Task: estimate the HSE06 result for Au<sub>7</sub>Ag<sub>2</sub> intermetallic in P-31m.
Answer: enthalpy of formation 0.0 eV atom⁻¹

Q: What does PBEsol give for Au<sub>4</sub>NiCd intermetallic in P4/mmm?
A: The enthalpy of formation is 0.0 eV atom⁻¹.

Task: estimate the rVV10 result for S4 Se4 Ti1 W3 in P3m1.
Answer: enthalpy of formation -0.8 eV atom⁻¹

Q: What does r²SCAN give for PbBi2S4 in Cmcm?
A: The enthalpy of formation is -0.5 eV atom⁻¹.

Q: What does WC give for AgCu<sub>3</sub> intermetallic in P4/nmm?
A: The enthalpy of formation is 0.0 eV atom⁻¹.

Task: estimate the PBEsol result for IrCo2AgAl4 in R-3m.
Answer: enthalpy of formation -0.5 eV atom⁻¹

Q: What does RPA@r²SCAN give for MgHf2N in R-3m (started as C2/m)?
A: The enthalpy of formation is -0.8 eV atom⁻¹.

Q: What does PBEsol give for N6 O1 P4 in Pnnm?
A: The enthalpy of formation is -0.6 eV atom⁻¹.

Task: estimate the LDA result for O10 Sb3 Sn2 in C2/m (remark: doubtful: it includes the strain energy of another functional's geometry).
Answer: enthalpy of formation -1.6 eV atom⁻¹

Q: What does LDA give for Sr3MnBi2O9 in P-3m1 (remark: doubtful: it includes the strain energy of another functional's geometry)?
A: The enthalpy of formation is -2.3 eV atom⁻¹.

Q: What does PBEsol give for the cadmium ruthenium phosphide CdRu<sub>2</sub>P in Cmcm?
A: The enthalpy of formation is -0.3 eV atom⁻¹.

Task: estimate the r²SCAN+rVV10 result for the strontium manganese zinc phosphide SrMnZnP in P4/nmm (remark: doubtful: it includes the strain energy of another functional's geometry).
Answer: enthalpy of formation -0.6 eV atom⁻¹

Q: What does r²SCAN give for B1 C3 Ta3 in Imm2?
A: The enthalpy of formation is -0.2 eV atom⁻¹.

Q: What does PBEsol give for Mg3Hg3S4Te2 in P3m1?
A: The enthalpy of formation is -0.7 eV atom⁻¹.

Task: estimate the SCAN result for Ni<sub>5</sub>Al<sub>6</sub> intermetallic in Immm (remark: doubtful: it includes the strain energy of another functional's geometry).
Answer: enthalpy of formation -0.7 eV atom⁻¹

Q: What does LDA give for Ba<sub>3</sub>Pd<sub>2</sub>Zn<sub>2</sub> intermetallic in Immm (remark: doubtful: it includes the strain energy of another functional's geometry)?
A: The enthalpy of formation is -0.4 eV atom⁻¹.

Q: What does LDA give for Ba<sub>4</sub>Ni intermetallic in Pm-3m (remark: doubtful: it includes the strain energy of another functional's geometry)?
A: The enthalpy of formation is 0.1 eV atom⁻¹.

Task: estimate the SCAN+rVV10 result for Au2HgSnS2Te2 in Fmm2.
Answer: enthalpy of formation -0.1 eV atom⁻¹

Task: estimate the r²SCAN+rVV10 result for Co<sub>4</sub>AgCu intermetallic in Amm2 (remark: doubtful: it includes the strain energy of another functional's geometry).
Answer: enthalpy of formation 0.3 eV atom⁻¹

Task: estimate the SOGGA result for La1 Pd1 Pt1 Sc1 Zn4 in Amm2 (remark: doubtful: it includes the strain energy of another functional's geometry).
Answer: enthalpy of formation -0.5 eV atom⁻¹

Task: estimate the PBEsol result for ordered LaAl<sub>0.75</sub>In<sub>0.25</sub>O<sub>3</sub> in P-1.
Answer: enthalpy of formation -3.2 eV atom⁻¹

Q: What does PET-MAD-S 1.6 (machine-learned potential) give for Ca<sub>2</sub>PtPdPb<sub>4</sub> intermetallic in Amm2 (remark: doubtful: it relaxed to a cell whose proportions differ from the given one's by over 8%)?
A: The enthalpy of formation is -0.6 eV atom⁻¹.

Q: What does MS2 give for the lanthanum scandium aluminum oxide La<sub>2</sub>ScAlO<sub>6</sub> in R-3 (remark: doubtful: it includes the strain energy of another functional's geometry)?
A: The enthalpy of formation is -3.6 eV atom⁻¹.

Task: estimate the HSE06 result for the ruthenium platinum nickel silicide RuPt<sub>4</sub>NiSi<sub>4</sub> in Amm2.
Answer: enthalpy of formation -0.7 eV atom⁻¹